DFT results

formula  symmetry  functional  remark  highest phonon wavenumber at q = 0 (without LO–TO splitting) [cm⁻¹]
monoclinic In₂Sb₂S₃Te₃  Cm  PET-OMat-S+D3(BJ) (machine-learned potential)  without LO-TO splitting  271